Computed values

formula & symmetry & method & result \\
\hline
Ir$_2$P$_2$Sr & C2/c, #15 & DFT-r2SCAN & C$_{46}$ 4.0 GPa \\
SrNiAl4Si2 & P4/mmm & DFT-r2SCAN & C$_{11}$ 176 GPa; C$_{12}$ 44.5 GPa; C$_{13}$ 54.7 GPa; C$_{33}$ 164 GPa; C$_{44}$ 67.2 GPa; C$_{66}$ 56.5 GPa \\
Y3CuSe2 & C2/m & DFT-r2SCAN & C$_{11}$ 120 GPa; C$_{12}$ 45.1 GPa; C$_{13}$ 53.2 GPa; C$_{22}$ 118 GPa; C$_{23}$ 56.1 GPa; C$_{33}$ 109 GPa \\
Ag$_5$CaF$_8$ & I-4, #82 & DFT-r2SCAN & C$_{16}$ -1.7 GPa \\